First-principles data

formula	symmetry	theory	mean bond length between the In site and its 4 nearest neighbours [angstrom]
Al2In6P2Sb5As	Cm	r²SCAN	2.726